DFT results

uncovered W(110) vs. NH₂/NH-terminated amorphous Si₃N₄ (4.3 and 4.3 per nm² respectively), initial uptake of HfCl4 after the inhibitor CF3COOH (100 Pa; a full layer wherever it stays), precursor gas at 10 Pa
functional: transition-state theory on optB88-vdW//r2SCAN+rVV10 (no better than guessing on published processes)
remark: r2SCAN+rVV10 missed its lab check on sticking probabilities; first steps on ideal surfaces, not a film's selectivity; one patch of a glass that a learned potential made; the limits are for a further step that takes 1 s or no time; the slab has a lower form; this approach missed its lab check on selectivity; uptake on Si3N4 is rough; uptake on W(110) is rough
lower bound on log10(r_uptake on W(110) / r_uptake on Si₃N₄) at 250 °C: 4.9
lower bound on log10(r_uptake on W(110) / r_uptake on Si₃N₄) at 350 °C: 2.2
maximum log10 ratio of uptake rates, W(110) over Si₃N₄, at 250 °C (upper bound): 8.9
maximum log10 ratio of uptake rates, W(110) over Si₃N₄, at 350 °C (upper bound): 8.4